1. Ti$_5$VC$_3$N$_3$ (C2/m): r2SCAN formation energy -1.4 eV per atom
2. Ba3Gd4O9 (R32): r2SCAN formation energy -3.4 eV per atom
3. HgGaGeSi$_4$As$_3$ (P1): r2SCAN+rVV10 formation energy -0.1 eV per atom
4. TaOBr3 (P21/m): r2SCAN formation energy -1.7 eV per atom
5. CsGeSb (Pnma): r2SCAN formation energy -0.4 eV per atom
6. K6Mg3As4S12 (P-43m): HSE06 formation energy -0.8 eV per atom
7. SnTe$_2$ (P-3m1): optB86b-vdW formation energy -0.1 eV per atom
8. Sr$_2$Te$_5$Cl$_2$ (P-4m2): rev-vdW-DF2 formation energy -1.1 eV per atom
9. LuY$_2$Au$_6$ (I4/mmm): r2SCAN formation energy -0.9 eV per atom
10. K$_{10}$Cd$_4$Si$_4$O$_{17}$ (R3c): r2SCAN+rVV10 formation energy -2.2 eV per atom
11. Cu$_2$Ta$_4$O$_{11}$ (P2$_1$/m): r2SCAN+U formation energy -2.7 eV per atom
12. CsGaSi7Te12 (P1): PBEsol formation energy -0.1 eV per atom